Relaxed structures from a DFT study of interstitial O at the 90° Shockley partial in Ge (Fd-3m)

They can include metastable forms and reference structures, such as a clean host or a free molecule. Learned potentials proposed many of the starting structures, and made any amorphous part.

The defect in the dipole's cell (Ge576O), relaxed in r2SCAN:
577
Lattice="19.6666 -19.7399 -0.006 21.9507 19.7399 -0.0039 0 0 16.0607" pbc="T T T"
Ge 24.104 -13.56 0.038
Ge 17.188 -13.549 0.043
Ge 19.5 -12.732 0.035
Ge 26.371 -12.692 0.028
Ge 12.458 -10.275 0.03
Ge 14.797 -9.441 -0.005
Ge 10.13 -6.038 0.047
Ge 32.126 3.487 0.017
Ge 32.091 6.025 0.027
Ge 34.412 6.963 0.041
Ge 27.416 9.456 -0.006
Ge 29.755 10.292 0.026
Ge 15.831 12.705 0.035
Ge 22.709 12.747 0.037
Ge 18.099 13.572 0.041
Ge 25.021 13.569 0.046
Ge 21.937 -16.854 0.096
Ge 17.29 -16.012 0.085
Ge 7.799 -6.943 0.052
Ge 10.118 -3.515 0.07
Ge 33.146 -3.026 0.119
Ge 5.273 -2.868 0.112
Ge 36.928 2.9 0.093
Ge 9.04 3.029 0.115
Ge 4.539 3.728 0.098
Ge 17.996 16.026 0.096
Ge 24.916 16.03 0.091
Ge 20.266 16.869 0.101
Ge 39.614 -0.408 0.189
Ge 2.583 0.424 0.198
Ge 4.938 -0.408 0.266
Ge 37.257 0.438 0.265
Ge 9.486 0.651 0.548
Ge 32.583 -0.759 0.883
Ge 11.862 0.668 1.492
Ge 30.221 -0.713 1.616
Ge 16.448 -0.412 1.764
Ge 23.402 -0.406 1.829
Ge 18.808 0.416 1.828
Ge 25.765 0.419 1.771
Ge 29.773 -10.227 1.938
Ge 32.081 -7.092 1.937
Ge 25.209 -7.008 1.944
Ge 20.663 -6.161 1.943
Ge 27.505 -6.217 1.924
Ge 27.54 -3.789 1.892
Ge 20.774 -3.698 1.901
Ge 13.728 -3.626 1.897
Ge 29.833 -3.092 1.887
Ge 16.131 -2.861 1.892
Ge 23.107 -2.858 1.892
Ge 19.102 2.868 1.889
Ge 26.085 2.869 1.889
Ge 12.308 3.049 1.863
Ge 28.493 3.632 1.886
Ge 21.435 3.71 1.9
Ge 14.621 3.755 1.877
Ge 14.68 6.194 1.92
Ge 21.545 6.172 1.942
Ge 16.98 7 1.942
Ge 10.12 7.099 1.938
Ge 12.43 10.234 1.944
Ge 20.662 -13.563 2.048
Ge 15.996 -12.741 2.045
Ge 22.953 -12.736 2.039
Ge 15.971 -10.268 2.007
Ge 22.91 -10.283 1.994
Ge 18.301 -9.451 1.994
Ge 11.289 -9.418 2.038
Ge 25.199 -9.447 1.983
Ge 18.333 -6.986 1.951
Ge 11.303 -6.908 2.042
Ge 34.353 -6.249 2.047
Ge 13.662 -6.111 1.957
Ge 28.554 6.119 1.951
Ge 7.85 6.255 2.047
Ge 30.915 6.913 2.02
Ge 23.876 6.998 1.95
Ge 16.999 9.445 1.983
Ge 30.923 9.426 2.031
Ge 23.908 9.464 1.994
Ge 19.29 10.287 1.995
Ge 26.238 10.281 2.006
Ge 19.25 12.744 2.042
Ge 26.212 12.754 2.046
Ge 18.479 -16.845 2.101
Ge 20.77 -16.019 2.095
Ge 13.67 -13.581 2.059
Ge 6.586 -6.144 2.064
Ge 34.291 -3.819 2.11
Ge 6.505 -3.669 2.105
Ge 36.513 -2.885 2.111
Ge 8.824 -2.766 2.117
Ge 33.385 2.767 2.094
Ge 5.688 2.896 2.117
Ge 35.699 3.683 2.094
Ge 7.91 3.824 2.11
Ge 21.543 13.573 2.05
Ge 21.433 16.031 2.099
Ge 23.725 16.859 2.106
Ge 1.467 -0.417 2.198
Ge 40.735 0.431 2.188
Ge 36.164 -0.433 2.303
Ge 6.049 0.445 2.297
Ge 8.429 -0.324 2.484
Ge 33.803 0.356 2.604
Ge 12.929 -0.31 3.574
Ge 29.215 0.315 3.642
Ge 15.328 0.427 3.747
Ge 19.927 -0.417 3.842
Ge 26.838 -0.424 3.778
Ge 22.281 0.428 3.843
Ge 28.627 -9.451 3.95
Ge 28.624 -7.034 3.935
Ge 30.941 -6.333 3.937
Ge 24.107 -6.152 3.947
Ge 30.933 -3.933 3.907
Ge 17.28 -3.696 3.906
Ge 24.203 -3.693 3.91
Ge 19.641 -2.872 3.905
Ge 26.517 -2.874 3.889
Ge 12.558 -2.759 3.896
Ge 29.642 2.766 3.896
Ge 15.672 2.872 3.876
Ge 22.569 2.883 3.903
Ge 17.99 3.698 3.9
Ge 24.931 3.706 3.902
Ge 11.259 3.932 3.896
Ge 18.093 6.157 3.943
Ge 11.263 6.333 3.933
Ge 13.578 7.034 3.932
Ge 19.497 -12.735 4.049
Ge 26.371 -12.693 4.044
Ge 12.454 -10.28 4.044
Ge 19.461 -10.274 4.007
Ge 26.336 -10.26 3.995
Ge 14.793 -9.446 4.01
Ge 21.771 -9.448 3.997
Ge 14.823 -6.961 3.969
Ge 21.799 -6.988 3.957
Ge 17.177 -6.163 3.954
Ge 32.075 6.047 4.049
Ge 25.033 6.173 3.952
Ge 20.404 6.996 3.954
Ge 27.388 6.971 3.963
Ge 13.578 9.453 3.953
Ge 20.434 9.457 3.996
Ge 27.415 9.456 4.008
Ge 15.869 10.263 3.998
Ge 22.745 10.285 4.007
Ge 29.755 10.29 4.037
Ge 21.937 -16.855 4.111
Ge 17.292 -16.017 4.102
Ge 17.186 -13.556 4.059
Ge 24.105 -13.56 4.053
Ge 7.799 -6.945 4.065
Ge 10.13 -6.038 4.061
Ge 10.118 -3.515 4.084
Ge 33.153 -3.022 4.129
Ge 5.273 -2.867 4.126
Ge 36.937 2.881 4.113
Ge 9.041 3.029 4.129
Ge 32.089 3.521 4.062
Ge 4.54 3.728 4.113
Ge 34.407 6.955 4.057
Ge 15.836 12.696 4.05
Ge 22.71 12.747 4.051
Ge 18.102 13.569 4.057
Ge 25.022 13.569 4.059
Ge 17.999 16.023 4.112
Ge 24.917 16.03 4.105
Ge 20.27 16.867 4.116
Ge 39.631 -0.411 4.208
Ge 2.583 0.424 4.212
Ge 4.938 -0.407 4.279
Ge 37.28 0.422 4.279
Ge 32.716 -0.648 4.619
Ge 9.487 0.651 4.562
Ge 30.332 -0.66 5.54
Ge 11.863 0.668 5.506
Ge 16.448 -0.412 5.78
Ge 18.808 0.416 5.844
Ge 25.735 0.424 5.801
Ge 27.524 -6.189 5.937
Ge 27.578 -3.75 5.901
Ge 20.767 -3.7 5.92
Ge 13.728 -3.626 5.912
Ge 29.891 -3.044 5.89
Ge 16.131 -2.861 5.907
Ge 23.097 -2.859 5.912
Ge 23.383 -0.405 5.853
Ge 19.102 2.868 5.905
Ge 26.072 2.873 5.909
Ge 12.308 3.049 5.878
Ge 28.476 3.64 5.91
Ge 21.435 3.71 5.915
Ge 14.622 3.754 5.893
Ge 14.68 6.193 5.935
Ge 15.97 -10.269 6.022
Ge 22.916 -10.276 6.009
Ge 29.775 -10.23 5.954
Ge 18.299 -9.452 6.009
Ge 25.207 -9.435 5.998
Ge 32.086 -7.097 5.952
Ge 18.331 -6.987 5.968
Ge 25.224 -6.991 5.959
Ge 20.66 -6.162 5.959
Ge 13.662 -6.111 5.971
Ge 28.544 6.125 5.969
Ge 21.545 6.172 5.956
Ge 30.904 6.924 6.044
Ge 16.981 6.996 5.957
Ge 23.875 6.998 5.965
Ge 10.121 7.097 5.953
Ge 17.002 9.44 5.999
Ge 30.919 9.435 6.048
Ge 23.907 9.464 6.009
Ge 12.432 10.23 5.96
Ge 19.292 10.286 6.01
Ge 26.237 10.281 6.02
Ge 18.485 -16.846 6.117
Ge 20.775 -16.016 6.11
Ge 13.671 -13.583 6.074
Ge 20.664 -13.56 6.063
Ge 15.996 -12.742 6.06
Ge 22.957 -12.731 6.054
Ge 11.288 -9.418 6.052
Ge 11.302 -6.908 6.056
Ge 34.357 -6.251 6.056
Ge 6.585 -6.142 6.077
Ge 34.295 -3.82 6.117
Ge 6.504 -3.668 6.119
Ge 36.516 -2.885 6.123
Ge 8.824 -2.766 6.131
Ge 33.383 2.777 6.112
Ge 5.689 2.895 6.131
Ge 35.703 3.681 6.105
Ge 7.911 3.823 6.125
Ge 7.851 6.254 6.063
Ge 19.253 12.741 6.057
Ge 26.211 12.755 6.061
Ge 21.546 13.572 6.066
Ge 21.437 16.028 6.114
Ge 23.728 16.858 6.122
Ge 1.475 -0.417 6.216
Ge 40.747 0.431 6.206
Ge 36.164 -0.431 6.308
Ge 6.049 0.444 6.311
Ge 8.429 -0.324 6.498
Ge 33.786 0.34 6.516
Ge 12.929 -0.309 7.589
Ge 29.273 0.323 7.613
Ge 26.874 -0.415 7.773
Ge 15.328 0.427 7.763
Ge 28.629 -7.028 7.948
Ge 30.944 -6.328 7.947
Ge 30.946 -3.927 7.917
Ge 17.279 -3.695 7.923
Ge 24.215 -3.687 7.92
Ge 19.637 -2.871 7.923
Ge 26.532 -2.862 7.899
Ge 12.558 -2.758 7.911
Ge 19.922 -0.416 7.862
Ge 22.273 0.431 7.866
Ge 29.648 2.775 7.909
Ge 15.672 2.873 7.892
Ge 22.565 2.885 7.921
Ge 17.991 3.698 7.917
Ge 24.926 3.71 7.923
Ge 11.259 3.931 7.912
Ge 11.263 6.332 7.949
Ge 13.579 7.033 7.948
Ge 19.464 -10.272 8.022
Ge 26.339 -10.257 8.009
Ge 14.794 -9.444 8.025
Ge 21.774 -9.445 8.011
Ge 28.629 -9.447 7.963
Ge 14.823 -6.96 7.984
Ge 21.803 -6.984 7.971
Ge 17.177 -6.162 7.97
Ge 24.113 -6.146 7.961
Ge 18.094 6.157 7.961
Ge 25.029 6.176 7.969
Ge 20.404 6.996 7.97
Ge 27.382 6.976 7.981
Ge 13.58 9.45 7.968
Ge 20.434 9.456 8.013
Ge 27.413 9.461 8.024
Ge 15.871 10.261 8.011
Ge 22.746 10.284 8.023
Ge 21.942 -16.854 8.125
Ge 17.295 -16.015 8.114
Ge 17.188 -13.554 8.073
Ge 24.107 -13.558 8.068
Ge 19.5 -12.733 8.064
Ge 26.373 -12.69 8.058
Ge 12.455 -10.276 8.059
Ge 7.796 -6.937 8.079
Ge 10.129 -6.035 8.075
Ge 10.118 -3.513 8.099
Ge 33.166 -3.023 8.135
Ge 5.274 -2.869 8.142
Ge 36.94 2.882 8.125
Ge 9.04 3.028 8.145
Ge 32.089 3.536 8.074
Ge 4.543 3.729 8.128
Ge 32.077 6.059 8.063
Ge 34.41 6.96 8.071
Ge 29.75 10.302 8.051
Ge 15.839 12.693 8.061
Ge 22.71 12.746 8.067
Ge 18.104 13.569 8.071
Ge 25.022 13.567 8.076
Ge 18.002 16.023 8.124
Ge 24.918 16.028 8.121
Ge 20.272 16.867 8.129
Ge 39.634 -0.411 8.219
Ge 2.59 0.425 8.228
Ge 4.942 -0.408 8.296
Ge 37.281 0.422 8.286
Ge 32.714 -0.645 8.549
Ge 9.486 0.65 8.578
Ge 30.35 -0.656 9.538
Ge 11.862 0.667 9.522
Ge 16.447 -0.411 9.797
Ge 25.764 0.425 9.808
Ge 20.774 -3.697 9.933
Ge 27.587 -3.743 9.913
Ge 13.727 -3.624 9.928
Ge 29.901 -3.039 9.899
Ge 16.13 -2.859 9.923
Ge 23.107 -2.855 9.924
Ge 23.402 -0.403 9.863
Ge 18.807 0.417 9.863
Ge 19.101 2.869 9.922
Ge 26.078 2.875 9.923
Ge 12.308 3.048 9.894
Ge 28.481 3.642 9.926
Ge 21.434 3.711 9.934
Ge 14.621 3.755 9.909
Ge 15.973 -10.265 10.036
Ge 22.919 -10.273 10.023
Ge 29.776 -10.227 9.968
Ge 18.303 -9.449 10.024
Ge 25.209 -9.432 10.012
Ge 32.087 -7.094 9.964
Ge 18.335 -6.984 9.982
Ge 25.228 -6.987 9.972
Ge 20.664 -6.159 9.973
Ge 27.529 -6.183 9.95
Ge 13.662 -6.108 9.986
Ge 28.546 6.129 9.983
Ge 14.68 6.194 9.951
Ge 21.544 6.173 9.974
Ge 30.9 6.947 10.048
Ge 16.98 6.999 9.974
Ge 23.875 6.998 9.984
Ge 10.121 7.099 9.968
Ge 16.999 9.445 10.017
Ge 23.908 9.464 10.027
Ge 12.433 10.232 9.973
Ge 19.291 10.286 10.026
Ge 26.238 10.281 10.039
Ge 18.491 -16.843 10.128
Ge 20.78 -16.014 10.123
Ge 13.675 -13.577 10.087
Ge 20.668 -13.558 10.077
Ge 16 -12.738 10.073
Ge 22.959 -12.729 10.068
Ge 11.289 -9.411 10.065
Ge 11.303 -6.904 10.07
Ge 34.361 -6.254 10.066
Ge 6.585 -6.143 10.096
Ge 34.307 -3.826 10.12
Ge 6.505 -3.668 10.136
Ge 36.523 -2.88 10.135
Ge 8.824 -2.766 10.148
Ge 33.389 2.786 10.108
Ge 5.688 2.896 10.148
Ge 35.709 3.688 10.114
Ge 7.911 3.824 10.141
Ge 7.851 6.255 10.078
Ge 30.917 9.45 10.057
Ge 19.251 12.742 10.073
Ge 26.211 12.754 10.078
Ge 21.544 13.572 10.082
Ge 21.435 16.029 10.129
Ge 23.727 16.858 10.137
Ge 1.477 -0.417 10.228
Ge 40.75 0.433 10.216
Ge 36.167 -0.425 10.315
Ge 6.049 0.445 10.329
Ge 8.429 -0.324 10.515
Ge 33.783 0.339 10.45
Ge 12.928 -0.31 11.605
Ge 29.299 0.321 11.633
Ge 26.892 -0.411 11.789
Ge 15.326 0.427 11.779
Ge 30.952 -3.927 11.927
Ge 17.282 -3.693 11.936
Ge 24.221 -3.684 11.934
Ge 19.642 -2.869 11.936
Ge 26.54 -2.858 11.912
Ge 12.557 -2.759 11.927
Ge 19.931 -0.416 11.875
Ge 22.287 0.429 11.879
Ge 29.66 2.78 11.923
Ge 15.671 2.872 11.908
Ge 22.57 2.884 11.937
Ge 17.989 3.699 11.933
Ge 24.932 3.706 11.94
Ge 11.259 3.932 11.927
Ge 19.467 -10.268 12.036
Ge 26.339 -10.256 12.024
Ge 14.799 -9.437 12.038
Ge 21.777 -9.442 12.025
Ge 28.629 -9.446 11.978
Ge 14.826 -6.955 11.998
Ge 21.807 -6.981 11.985
Ge 28.629 -7.027 11.961
Ge 30.944 -6.328 11.96
Ge 17.18 -6.158 11.984
Ge 24.117 -6.143 11.975
Ge 32.09 3.591 12.047
Ge 18.093 6.158 11.976
Ge 25.033 6.173 11.986
Ge 11.263 6.333 11.963
Ge 13.578 7.036 11.963
Ge 20.403 6.997 11.986
Ge 27.388 6.971 12
Ge 13.578 9.455 11.984
Ge 20.434 9.458 12.029
Ge 27.415 9.457 12.041
Ge 15.867 10.27 12.03
Ge 22.745 10.285 12.039
Ge 21.938 -16.854 12.142
Ge 17.306 -16.009 12.124
Ge 24.106 -13.558 12.083
Ge 17.193 -13.547 12.086
Ge 19.504 -12.729 12.078
Ge 26.373 -12.69 12.074
Ge 12.459 -10.266 12.071
Ge 7.798 -6.942 12.098
Ge 10.13 -6.037 12.092
Ge 10.117 -3.515 12.116
Ge 33.176 -3.027 12.128
Ge 36.953 2.894 12.132
Ge 4.541 3.729 12.144
Ge 32.075 6.095 12.061
Ge 34.417 6.974 12.082
Ge 29.754 10.294 12.073
Ge 15.832 12.706 12.084
Ge 22.709 12.747 12.083
Ge 18.101 13.57 12.087
Ge 25.022 13.569 12.092
Ge 17.999 16.023 12.139
Ge 24.916 16.03 12.137
Ge 20.269 16.869 12.145
Ge 5.273 -2.868 12.158
Ge 39.635 -0.407 12.226
Ge 2.583 0.425 12.245
Ge 9.04 3.029 12.16
Ge 4.938 -0.407 12.312
Ge 37.287 0.43 12.294
Ge 32.713 -0.654 12.474
Ge 9.486 0.651 12.594
Ge 11.862 0.668 13.538
Ge 30.373 -0.656 13.566
Ge 16.448 -0.412 13.81
Ge 25.779 0.418 13.829
Ge 20.776 -3.694 13.947
Ge 27.592 -3.743 13.926
Ge 13.729 -3.625 13.943
Ge 29.908 -3.039 13.911
Ge 16.132 -2.86 13.938
Ge 23.109 -2.854 13.937
Ge 23.412 -0.404 13.88
Ge 18.809 0.416 13.875
Ge 19.102 2.868 13.936
Ge 26.087 2.869 13.94
Ge 12.308 3.049 13.909
Ge 28.493 3.631 13.948
Ge 21.435 3.71 13.947
Ge 14.621 3.755 13.924
Ge 22.918 -10.274 14.039
Ge 29.775 -10.226 13.983
Ge 18.31 -9.439 14.039
Ge 25.209 -9.433 14.027
Ge 32.081 -7.088 13.983
Ge 18.339 -6.977 13.996
Ge 25.228 -6.987 13.987
Ge 20.668 -6.155 13.988
Ge 27.529 -6.184 13.964
Ge 13.663 -6.11 14.002
Ge 33.433 2.91 14.04
Ge 28.554 6.119 14.001
Ge 14.679 6.195 13.966
Ge 21.545 6.172 13.988
Ge 16.979 7 13.989
Ge 23.876 6.998 13.998
Ge 10.121 7.1 13.982
Ge 16.999 9.446 14.031
Ge 23.908 9.463 14.041
Ge 12.432 10.237 13.99
Ge 19.29 10.288 14.041
Ge 18.481 -16.843 14.147
Ge 20.773 -16.015 14.141
Ge 20.664 -13.558 14.093
Ge 13.698 -13.532 14.102
Ge 16.018 -12.713 14.088
Ge 22.957 -12.73 14.084
Ge 15.984 -10.247 14.051
Ge 11.29 -9.417 14.083
Ge 11.303 -6.907 14.087
Ge 34.349 -6.232 14.092
Ge 6.586 -6.143 14.111
Ge 34.287 -3.793 14.145
Ge 35.749 3.751 14.114
Ge 7.851 6.256 14.093
Ge 30.913 6.923 14.08
Ge 30.922 9.433 14.081
Ge 26.238 10.281 14.053
Ge 19.25 12.744 14.088
Ge 26.212 12.754 14.093
Ge 21.543 13.574 14.097
Ge 21.433 16.031 14.145
Ge 6.505 -3.668 14.152
Ge 36.517 -2.88 14.151
Ge 8.824 -2.766 14.163
Ge 1.467 -0.416 14.247
Ge 40.734 0.433 14.236
Ge 33.864 0.491 14.217
Ge 5.688 2.896 14.163
Ge 7.91 3.824 14.156
Ge 23.725 16.86 14.153
Ge 36.186 -0.424 14.326
Ge 6.049 0.445 14.343
Ge 8.429 -0.324 14.53
Ge 12.929 -0.31 15.62
O 32.688 0.403 15.589
Ge 29.319 0.3 15.656
Ge 26.908 -0.426 15.811
Ge 15.327 0.427 15.793
Ge 24.217 -3.688 15.947
Ge 26.537 -2.87 15.929
Ge 12.558 -2.759 15.942
Ge 19.929 -0.417 15.888
Ge 22.283 0.429 15.889
Ge 29.679 2.753 15.938
Ge 15.671 2.872 15.922
Ge 22.57 2.883 15.95
Ge 17.99 3.698 15.947
Ge 11.259 3.932 15.942
Ge 26.336 -10.259 16.04
Ge 21.775 -9.445 16.042
Ge 28.625 -9.45 15.993
Ge 14.825 -6.958 16.015
Ge 21.804 -6.984 16
Ge 28.621 -7.033 15.979
Ge 30.934 -6.327 15.98
Ge 17.179 -6.16 15.999
Ge 24.114 -6.148 15.99
Ge 30.926 -3.927 15.958
Ge 17.282 -3.694 15.952
Ge 19.642 -2.871 15.95
Ge 24.932 3.706 15.951
Ge 18.093 6.158 15.99
Ge 25.034 6.173 15.999
Ge 11.262 6.334 15.978
Ge 13.577 7.036 15.978
Ge 20.404 6.997 16
Ge 27.389 6.97 16.012
Ge 13.577 9.455 15.999
Ge 20.434 9.457 16.043
Ge 15.866 10.27 16.043
Ge 19.464 -10.27 16.052
Ge 22.745 10.285 16.053
